Simulation summary

[r²SCAN-D4//ωB97X-D3(BJ)] bond scission in a free Co(SiCl3)(CO) molecule to form Co(CO) and SiCl3 (remark: not checked against measurements): 0 K bond dissociation energy = 2.75 eV
[CCSD(T)//ωB97X-D3(BJ)] Mn(OH) + O channel of gas-phase MnO(OH) dissociation (remark: not checked against measurements): 0 K bond dissociation energy = 4.09 eV